First-principles data

Q: What does DFT (r2SCAN) give for the 193Ir Mössbauer spectrum of Ba3IrZn2 [Pnma]?
A: The Ir isomer shift δ (vs. Ir metal) is 1.46 mm/s.

Task: estimate the DFT (r2SCAN) result for LaMg2In2 [I4/mmm].
Answer: real dielectric function ε_1(633 nm) -2.5 and imaginary part of the dielectric function at 633 nm 20

Q: What does DFT (r2SCAN) give for TaMnCoGa [F-43m]?
A: The volume per atom is 12.8 Å³ per atom.

Task: estimate the r²SCAN with spin–orbit coupling result for Ca2CrF6 [P42/mnm].
Answer: magnetocrystalline anisotropy constant 0.12 MJ/m³, magneto-crystalline anisotropy energy E_MCA 0.098 meV per magnetic atom, magnetic anisotropy field H_K 0.85 T, magnetic hardness parameter κ 1.09, theoretical maximum energy product 25 kJ/m³ and magnetization due to electron spin 0.35 T

Task: estimate the DFT (r2SCAN) result for Au5GaSb [P4/mmm].
Answer: Au 5d partial density of states at the Fermi level per eV per Au atom 0.099, Ga 4s partial density of states at the Fermi level per eV per Ga atom 0.14, Ga 4p partial density of states at the Fermi level per eV per Ga atom 0.35, Sb 5s partial density of states at the Fermi level per eV per Sb atom 0.034 and Sb 5p partial density of states at the Fermi level per eV per Sb atom 0.56

Q: What does DFT (r2SCAN) give for WRuB [Pnma]?
A: The N(E_F) is 0.43 per eV per atom.

Task: estimate the DFT (r2SCAN) result for NiIr3B3 [R-3].
Answer: reflectance at a wavelength of 450 nm 45 %, reflectance at a wavelength of 550 nm 51 %, reflectance at a wavelength of 633 nm 54 % and reflectance at a wavelength of 650 nm 55 %

Task: estimate the DFT (r2SCAN) result for Sr2NiPt [Amm2].
Answer: Drude plasma frequency 2.72 eV, RMS Fermi velocity 3.60 ×10⁵ m/s, ρ_0 × λ 27.5 ×10⁻¹⁶ Ω m², minimum plasma frequency 2.02 eV, plasma frequency along the direction where it is highest 3.31 eV and best-axis ρλ 16.3 ×10⁻¹⁶ Ω m²

Task: estimate the DFT (r2SCAN) result for MgV2O6 [P2_1].
Answer: mean Mg Bader volume 4.8 Å3, mean V Bader volume 6.8 Å3 and mean O Bader volume 13.7 Å3

Q: What does DFT (r2SCAN) give for Y2TiIr2 [C2/c]?
A: The mean Y Bader volume is 16.1 Å3, the mean Ti Bader volume is 13.9 Å3 and the mean Ir Bader volume is 29.7 Å3.

Task: estimate the DFT (r2SCAN) result for LaYbOs2Si2 [P4mm].
Answer: ΔH_f -0.66 eV atom⁻¹

Q: What does DFT (r2SCAN) give for La2MgNi2 [P4/mbm]?
A: The color coordinate L* is 81, the CIELAB a* is -2, the CIE b* is 0.00 and the CIELAB chroma is 2.

Task: estimate the r²SCAN+rVV10 shifted to the HSE06 gap result for Ge3TeSe2 [Cmc21].
Answer: refractive index n_a at 589 nm 3.40, refractive index along the b axis at 589 nm 3.23 and n (E ∥ c, λ = 589 nm) 7.98

Q: What does DFT (r2SCAN) give for Sr2Pd2Au [Immm]?
A: The shear modulus G is 24.0 GPa, the elastic modulus (E) is 64.3 GPa, the Poisson's ratio (μ) is 0.34, the ρ is 8.07 g/cm³, the bulk modulus (K) is 65.0 GPa and the universal elastic anisotropy (A_U) is 0.85.

Q: What does DFT (r2SCAN) give for CaYNiS3 [Cmcm]?
A: The logarithmic volume derivative of the magnetic moment is 0.21 and the bulk modulus (K) is 60.5 GPa.

Task: estimate the r²SCAN shifted to the HSE06 gap result for SrZrO3 [C2/m].
Answer: E_onset (direct absorption, α = 1/μm) 5.66 eV, theoretical onset–gap separation (E_onset − E_gap) 0.36 eV, E_onset (direct absorption, α = 10/μm) 6.15 eV, direct contribution to the absorption coefficient at 589 nm 0.00 per μm and photovoltaic efficiency limit of a 0.5 μm film from direct optical transitions 0.0 %

Task: estimate the DFT (r2SCAN) result for LaYAgAu [F-43m].
Answer: nearest-neighbour La–Ag distance 3.21 angstrom, nearest-neighbour La–Au distance 3.21 angstrom and nearest-neighbour Y–Ag distance 3.21 angstrom

Q: What does DFT (r2SCAN) give for Sc2Ru2Ga [P4/mbm]?
A: The resistivity × MFP, worst axis is 40.0 ×10⁻¹⁶ Ω m².

Task: estimate the r²SCAN+rVV10 result for PbSnTe2 [R-3m].
Answer: DOS effective mass m_d* of the conduction band 0.43 m0, conduction-band effective DOS at room temperature 7e+18 cm⁻³, energy distance from the lowest conduction band to the next 0.25 eV, hole mass 0.082 m0, hole density-of-states effective mass 0.23 m0 and effective density of states for holes at room temperature 2.8e+18 cm⁻³
Experiment gives Pb0.50Sn0.50Te (alloy) a hole mass of 0.385 m_e (4.5e+20 carriers per cm³, 77 K, electric susceptibility mass, p-type, infrared reflectivity).

Task: estimate the DFT (r2SCAN) result for NiCo2FeSe6 [R3].
Answer: volume per atom 17.1 Å³ per atom

Task: estimate the DFT (r2SCAN) result for Zr2RhZn [P4/mmm].
Answer: imaginary part of the interband dielectric function at 0.5 eV 29, imaginary part of the interband dielectric function at 0.75 eV 30, imaginary part of the interband dielectric function at 1 eV 45, imaginary part of the interband dielectric function at 1.25 eV 32, imaginary part of the interband dielectric function at 1.5 eV 22 and imaginary part of the interband dielectric function at 2 eV 19

Q: What does DFT (r2SCAN) give for La5Sn2C2 [Pbam]?
A: The C–C nearest-neighbor distance is 1.36 angstrom, the nearest-neighbour La–C distance is 2.42 angstrom and the nearest-neighbour La–Sn distance is 3.25 angstrom.

Q: What does r²SCAN+rVV10 give for C4H12Cl4S2Zr [Cc]?
A: The band center ε_3p − E_VBM of occupied Cl states is -1.96 eV.

Task: estimate the DFT (r2SCAN) result for TbRu2P2 [I4/mmm].
Answer: imaginary part of the interband dielectric function at 3 eV 12 and imaginary part of the interband dielectric function at 5 eV 11

Q: What does r²SCAN+U give for KNaCoO3 [C2/c]?
A: The formation energy relative to the convex hull is 31 meV/atom and the ρ is 3.51 g/cm³.

Task: estimate the r²SCAN+rVV10 result for As10Te3 [R-3m].
Answer: real dielectric function ε_1(633 nm) 4.5 and imaginary part of the dielectric function at 633 nm 42

Q: What does r²SCAN shifted to the HSE06 gap give for SrGaF5 [I4/m]?
A: The refractive index n (λ → ∞) is 1.45, the electronic dielectric constant is 2.11, the refractive index at a wavelength of 589 nm is 1.46, the long-wavelength Δn is 0.002, the birefringence at 589 nm is 0.002 and the Abbe number (ν_d) is 110.

Q: What does DFT (r2SCAN) give for CdRuTeO6 [P-31c]?
A: The nearest-neighbour Te–O distance is 1.95 angstrom, the nearest-neighbour Ru–O distance is 1.99 angstrom and the nearest-neighbour Cd–O distance is 2.32 angstrom.

Task: estimate the r²SCAN+U shifted to the HSE06 gap result for Ba2YFeO5 [Cmc2_1].
Answer: refractive index n (λ → ∞) 1.94, electronic dielectric constant 3.77, refractive index at a wavelength of 589 nm 1.99, long-wavelength Δn 0.049, birefringence at 589 nm 0.055 and Abbe number (ν_d) 29

Task: estimate the DFT (r2SCAN) result for Na5TlSn3 [P21/c].
Answer: formation energy relative to the convex hull 0.0 meV/atom, cohesive energy (E_coh) 2.17 eV atom⁻¹, ρ 4.12 g/cm³ and formation enthalpy with spin-orbit coupling -0.261 eV atom⁻¹

Q: What does r²SCAN+rVV10 shifted to the HSE06 gap give for C10H8BrNO2 [P-1]?
A: The refractive index n (λ → ∞) is 1.81, the electronic dielectric constant is 3.29, the refractive index at a wavelength of 589 nm is 1.87, the long-wavelength Δn is 0.413, the birefringence at 589 nm is 0.480 and the Abbe number (ν_d) is 19.

Q: What does r²SCAN shifted to the HSE06 gap give for Yb5O4(SeO3)2Cl3 [C2/m]?
A: The n(589 nm) at 29° from c is 1.83, the refractive index along the b axis at 589 nm is 1.91 and the index of refraction at 30° to the a-axis for a wavelength of 589 nm is 1.93.